[r2SCAN+rVV10] Fm-3m VH2(110) on I4/mmm Ba2ZnN2(110): shortest interatomic distance across the interface = 1.74 Å, interfacial dipole shift = 1.99 eV
[r2SCAN+rVV10] tetragonal FePt(100)/rhombohedral CdCN2(01-12) stack (remark: this method failed a lab check: work of separation): separation work = 1.49 J/m^2
[DFT (r2SCAN)] Pt2Ga3/3C-SiC(100) contact: specific interfacial energy = 0.69 J/m^2
[r2SCAN+rVV10 with HSE06 band edges] monoclinic HfS3(001) contacted by tetragonal TaP(103) (remark: this method failed a lab check: a barrier's change between two metals on one substrate): Schottky barrier to the conduction band = 0.37 eV, Schottky barrier to the valence band = 1.56 eV
[r2SCAN with HSE06 band edges] VSb2 on CdZnTe2(110) (remark: this method failed its lab check): Schottky barrier to the conduction band = 0.71 eV, Schottky barrier to the valence band = 0.77 eV
[a dielectric-dependent hybrid+SOC] PbZr0.25Sn0.75O3/LaInO3 heterostructure, coherently strained to (001)-oriented LaInO3 (remark: this method failed a lab check: barrier for electrons): conduction band discontinuity ΔEc (positive if higher in LaInO3) = 0.915 eV
[hybrid DFT (HSE06)] Si→As substitution at the ZrSi2(010)/Si(001) junction interface, sheet concentration of 1.69×10¹⁴ atoms/cm² (remark: the contact is strongly strained; an idealized interface; the same calculation in r2SCAN failed its lab check): interfacial segregation energy (Si bulk reference) = -0.77 eV, segregation energy E_seg from the ZrSi2 interior = 0.14 eV, partition energy in ZrSi2 relative to Si = -0.91 eV
[r2SCAN+rVV10 with HSE06 band edges] trigonal CaIr2P2(0001)/cubic K2PdCl6(111) heterostructure: valence band discontinuity ΔEv (positive if higher in CaIr2P2) = 1.60 eV, conduction band discontinuity ΔEc (positive if higher in CaIr2P2) = 0.13 eV